DFT results

With DFT-HSE06, we obtain for a complex of F replacing O and Sc replacing Hf in HfO2 (space group No. 29) (charge -1, spin 1/2, on the O site with 3 Hf at a mean 2.10 Å, about C1 symmetry, nucleus: Hf with 7 O at 2.04 to 2.26 Å, 3.25 Å from the atom with the most spin) (remark: hardly checked against measurements for such a metal; this charge is never the stable one; the electron may be partly the host's own; the orbital term is left out, and may be large; the isotropic part lacks core polarization) an isotropic hyperfine coupling constant of ¹⁷⁷Hf of -0.52 MHz and an axial part (A∥ − A_iso)/2 of the ¹⁷⁷Hf hyperfine tensor of 8.30 MHz.